Computed values

Crystal  System  Functional  Remark  Result
NH on Rh(100)  1.16 nm² of surface per periodic cell  rev-vdW-DF2  the surface itself rearranges  ΔEf per adsorbate at 12.0 nm^-2 vs. NH3(g) and H2(g), mean 0.30 eV; ΔEf per adsorbate at 13.8 nm^-2 vs. NH3(g) and H2(g), mean 0.37 eV
adlayer of Me-amd on Al/Cu-terminated θ-CuAl2(101)  1.88 nm² cell, Me-amd: N,N'-dimethylacetamidinate  r2SCAN+rVV10//rev-vdW-DF2  not checked against measurements; the surface itself rearranges; may be far too high, as forms that rebuild the surface were set aside  average formation energy ΔE_form per adsorbed species at 4.8 adsorbates/nm², with gaseous CH4, NH3 and H2 as references 4.67 eV